Calculated properties

VSi₂ in P6₂22, C40-type, sheared along [1̄21̄3̄] on the (112̄1) plane, remaining stresses relaxed to zero by r2SCAN => initial shear modulus 159 GPa
AlAs in F-43m, in shear on (001) along [110], other stresses relaxed by r2SCAN => initial shear modulus 58 GPa
BaF₂ in Fm3̄m, fluorite phase, (001)[110] shear deformation with the remaining strain components free to relax by r2SCAN => initial shear modulus 26.4 GPa